r2SCAN+rVV10 gives a free-standing (101) film of 4 cation layers cut from polar orthorhombic (Pca21) HfO2 (polar axis c, 1×2 cell, with 1 × (O²⁻ added on the positive face and O²⁻ taken off on the negative face) per 73 Å² cell) (remark: not checked against measurements; it may have no barrier to the lower form; only metastable) an effective coordination number (ECoN) of cation layer 1 from the positive polar face of 4.8, an effective coordination number (ECoN) of cation layer 2 from the positive polar face of 6.4, an effective coordination number (ECoN) of cation layer 3 from the positive polar face of 6.4 and an effective coordination number (ECoN) of cation layer 4 from the positive polar face of 4.9.
ωB97M-V/SMD//B3LYP-D4 gives the reaction of Si(OH)3-NHSiH3 (Si3N4 cluster model) with two HF in water to break the Si–N bond (associative mechanism, 3 additional explicit waters, preformed etchant complex at 1 mol/L) (remark: this method missed its lab check) a G_rel of the reactant complex (RC) at 25 °C, with the infinitely separated reactants set to zero of 20.7 kJ mol⁻¹, a first transition-state free energy with respect to infinitely separated reactants (silicon–fluorine bond formation and hydrogen transfer, 25 °C) of 32.3 kJ mol⁻¹, a ΔG of the adduct intermediate with respect to the separate reactants at 25 °C of -9.5 kJ mol⁻¹, a G(TS2) − G(separated reactants) for the Si–N bond-breaking step at 25 °C of -2.5 kJ mol⁻¹ and a product-complex free energy at 25 °C, referenced to the free reactants of -58.9 kJ mol⁻¹.
RPBE//r2SCAN+rVV10 gives the reaction F(g) → F(surface) on F-covered Al(100) at a coverage of 18.9 F atoms/nm², starting from the clean surface (cell area 1.27 nm²) (remark: r2SCAN+rVV10 missed its lab check; a rebuilt layer, which a real surface needn't reach) a mean energy of reaction for building up this coverage from zero of -5.25 eV.
ωB97M-V//ωB97X-D3(BJ) predicts that the gas-phase dissociative electron attachment e⁻ + Te(vinyl)Cl → Te(vinyl)⁻ + Cl (remark: not checked against measurements) has a thermochemical onset at 0 K of 0.69 eV.